Simulation summary

α-cristobalite SiO₂(101) surface with 4.9 single silanol groups per nm², band of the C-C stretch of CH2 bonded to C and N (2 modes per cell) at the reacting site after the step O-H* + SiMe3(NC4H8) → O-SiMe2(NC4H8)* + CH4, 1.6 nm² surface cell
functional: PBEsol
remark: such values missed their lab check in r2SCAN+rVV10; the product may have lower forms
harmonic band position averaged over modes with intensities as weights: 958 cm⁻¹